First-principles data

Task: estimate the LDA result for the (010) surface of WMo2 (Cmmm) (13.2 Å film).
Answer: mean distance to the nearest neighbour 2.643 Å, distance between the film's outermost nuclei 10.86 Å and shortest distance between two atoms 2.612 Å

Q: What does PBE give for the (010) face of orthorhombic Fe₅Co (Cmmm, No. 65) (6.0-Å-thick slab)?
A: The mean distance to the nearest neighbour is 2.443 Å, the distance between the film's outermost nuclei is 4.057 Å and the shortest distance between two atoms is 2.386 Å.

Task: estimate the PBE result for the (010) face of C54 titanium digermanide (10.8-Å-thick slab).
Answer: mean distance to the nearest neighbour 2.625 Å, distance between the film's outermost nuclei 9.884 Å and shortest distance between two atoms 2.578 Å

Task: estimate the PBEsol result for the (010) surface of FeB-type YNi (Pnma) (6.1 Å film).
Answer: mean distance to the nearest neighbour 2.580 Å, distance between the film's outermost nuclei 3.962 Å and shortest distance between two atoms 2.398 Å

Q: What does PBEsol give for the (100) face of monoclinic PtNi₄ (C2/m, No. 12) (7.2-Å-thick slab)?
A: The mean distance to the nearest neighbour is 2.410 Å, the distance between the film's outermost nuclei is 6.080 Å and the shortest distance between two atoms is 2.364 Å.

Q: What does PBEsol give for the (010) surface of WPtNi (Imm2) (5.6 Å film)?
A: The mean distance to the nearest neighbour is 2.568 Å, the distance between the film's outermost nuclei is 3.672 Å and the shortest distance between two atoms is 2.563 Å.

Task: estimate the PBE result for the (001) face of orthorhombic Hf₂TiN₃ (Immm, No. 71) (14.2-Å-thick slab).
Answer: mean distance to the nearest neighbour 2.170 Å, distance between the film's outermost nuclei 12.50 Å and shortest distance between two atoms 2.046 Å

Q: What does PBE+D3(BJ) give for an atomically thin sheet of orthorhombic MgSn₂O₃ (Cmme, No. 67) (2L)?
A: The mean distance to the nearest neighbour is 2.112 Å, the height between the outermost atoms is 7.021 Å and the mean spacing of the layers is 4.770 Å.

Q: What does PBE give for the (0001) face of trigonal NbMo₂ (P3̄m1, No. 164) (11.2-Å-thick slab)?
A: The mean distance to the nearest neighbour is 2.648 Å, the distance between the film's outermost nuclei is 9.670 Å and the shortest distance between two atoms is 2.478 Å.

Task: estimate the PBE result for the (11-20) surface of ZnHfSb2 (R3m) (9.0 Å film).
Answer: mean distance to the nearest neighbour 2.808 Å, distance between the film's outermost nuclei 6.389 Å and shortest distance between two atoms 2.686 Å

Q: What does PBE give for the (010) face of monoclinic MgCdZn₂O₄ (Cm, No. 8) (6.8-Å-thick slab)?
A: The mean distance to the nearest neighbour is 1.959 Å, the distance between the film's outermost nuclei is 5.484 Å and the shortest distance between two atoms is 1.883 Å.

Q: What does r²SCAN give for the (101̄0) face of wurtzite cadmium(II) sulfide (10.7-Å-thick slab)?
A: The mean distance to the nearest neighbour is 2.485 Å, the distance between the film's outermost nuclei is 8.819 Å and the shortest distance between two atoms is 2.416 Å.

Task: estimate the LDA result for the (001) face of cubic ZnSb₂ (Pa3̄, No. 205) (6.6-Å-thick slab).
Answer: mean distance to the nearest neighbour 2.688 Å, distance between the film's outermost nuclei 5.272 Å and shortest distance between two atoms 2.669 Å

Task: estimate the PBEsol result for the (110) face of NaCl-type tin(II) selenide (4.2-Å-thick slab).
Answer: mean distance to the nearest neighbour 2.746 Å, distance between the film's outermost nuclei 2.044 Å and shortest distance between two atoms 2.746 Å

Q: What does r²SCAN give for the (010) surface of orthorhombic NiGe (Pnma) (3.5 Å film)?
A: The mean distance to the nearest neighbour is 2.348 Å, the distance between the film's outermost nuclei is 2.572 Å and the shortest distance between two atoms is 2.348 Å.

Q: What does PBEsol give for the (010) face of monoclinic W₃GeSi₅ (Cm, No. 8) (9.1-Å-thick slab)?
A: The mean distance to the nearest neighbour is 2.528 Å, the distance between the film's outermost nuclei is 7.380 Å and the shortest distance between two atoms is 2.480 Å.

Q: What does PBE+D3(BJ) give for an atomically thin sheet of monoclinic arsenic(III) selenide (C2/m, No. 12) (4L)?
A: The mean distance to the nearest neighbour is 2.534 Å, the height between the outermost atoms is 25.61 Å and the mean spacing of the layers is 6.606 Å.

Q: What does PBEsol give for the (0001) face of hexagonal HgSn₃ (P6₃/mmc, No. 194) (11.0-Å-thick slab)?
A: The mean distance to the nearest neighbour is 3.238 Å, the distance between the film's outermost nuclei is 8.368 Å and the shortest distance between two atoms is 3.215 Å.

Task: estimate the PBE+D3(BJ) result for an atomically thin sheet of monoclinic In₂GaSe₂S (Cm, No. 8) (layer number N = 1).
Answer: mean distance to the nearest neighbour 2.532 Å, height between the outermost atoms 5.290 Å, lattice constant a 3.878 Å and lattice constant b 20.17 Å

Task: estimate the PBE result for the (010) surface of AgAl3 (C2/m) (8.9 Å film).
Answer: mean distance to the nearest neighbour 2.745 Å, distance between the film's outermost nuclei 7.141 Å and shortest distance between two atoms 2.712 Å

Task: estimate the PBEsol result for a slab cut parallel to the (0001) plane of tellurium (thickness t ≈ 8 Å) (remark: doubtful).
Answer: mean distance to the nearest neighbour 2.867 Å

Q: What does PBEsol give for an atomically thin sheet of Sn₂ZrPtS₈?
A: The mean distance to the nearest neighbour is 2.455 Å, the height between the outermost atoms is 3.014 Å, the lattice constant a is 7.125 Å, the lattice constant b is 12.58 Å, the mean distance from Pt to its 6 nearest neighbours is 2.400 Å and the mean distance from Zr to its 6 nearest neighbours is 2.570 Å.

Q: What does PBE+D3(BJ) give for an atomically thin sheet of monoclinic SbVSe₄ (P2/m, No. 10) (layer number N = 1) (remark: doubtful: the cell's symmetry or starting geometry may have kept it from a lower structure)?
A: The mean distance to the nearest neighbour is 2.547 Å.

Q: What does PBE give for the (001) face of tetragonal Sc₅N₄P (I4/m, No. 87) (4.8-Å-thick slab)?
A: The mean distance to the nearest neighbour is 2.162 Å, the distance between the film's outermost nuclei is 3.732 Å and the shortest distance between two atoms is 2.098 Å.

Q: What does PBEsol give for the (001) face of orthorhombic PtSn₄ (Ccce, No. 68) (12.8-Å-thick slab)?
A: The mean distance to the nearest neighbour is 2.695 Å, the distance between the film's outermost nuclei is 11.56 Å and the shortest distance between two atoms is 2.634 Å.

Q: What does PBEsol give for the (100) surface of TiNiSi2 (Pmn21) (3.8 Å film)?
A: The mean distance to the nearest neighbour is 2.360 Å, the distance between the film's outermost nuclei is 2.265 Å and the shortest distance between two atoms is 2.274 Å.

Task: estimate the PBEsol result for the (100) face of alpha-CeIr₂Si₂ (8.1-Å-thick slab).
Answer: mean distance to the nearest neighbour 2.492 Å, distance between the film's outermost nuclei 6.552 Å and shortest distance between two atoms 2.325 Å

Task: estimate the PBE result for the (010) surface of HfMoP2 (Imm2) (3.4 Å film).
Answer: mean distance to the nearest neighbour 2.440 Å, distance between the film's outermost nuclei 4.839 Å and shortest distance between two atoms 2.409 Å

Q: What does LDA give for the (0001) face of hexagonal Cu₃Sn (P6₃/mmc, No. 194) (8.4-Å-thick slab)?
A: The mean distance to the nearest neighbour is 2.568 Å, the distance between the film's outermost nuclei is 6.599 Å and the shortest distance between two atoms is 2.529 Å.

Task: estimate the PBE result for the (111) face of CaF2-type nickel disilicide (15.7-Å-thick slab).
Answer: mean distance to the nearest neighbour 2.340 Å, distance between the film's outermost nuclei 13.93 Å and shortest distance between two atoms 2.320 Å

Task: estimate the PBE result for the (110) face of orthorhombic tridymite (silicon(IV) oxide) (C222₁, No. 20) (8.8-Å-thick slab).
Answer: mean distance to the nearest neighbour 1.604 Å, distance between the film's outermost nuclei 6.620 Å and shortest distance between two atoms 1.538 Å

Task: estimate the PBE result for the (11-20) surface of CaGeSi (R3m) (7.8 Å film).
Answer: mean distance to the nearest neighbour 2.606 Å, distance between the film's outermost nuclei 6.322 Å and shortest distance between two atoms 2.396 Å